- 4H-SiC with SiO2 films on its polar faces, Si atom (bonded to 4 C at 1.80 to 1.87 Å; bonded to the added C; 3.5 Å into the 4H-SiC from the interface at the C face (000-1) of 4H-SiC) at interstitial C (charge +1; spin moment 1 μB; 5.3 Å into the 4H-SiC from the interface at the C face (000-1) of 4H-SiC) in a stack: HSE (remark: one small model of the interface) intrinsic-atomic-orbital (IAO) charge of Si (ground state) 1.08 e